Calculated properties

AlMoNiW (F$\bar{4}$3m) by PBE -> average volume per atom 14.5 Å3/atom